DFT results

Compound & Space group & Functional & Theoretical density [g/cc] & Energy relative to competing phases [meV atom⁻¹] & Total DOS at the Fermi energy [per eV per atom] \\
\hline
W₃Cr₅ & Amm2, no. 38 & PBEsol & 12.94 & 104 & 0.67 \\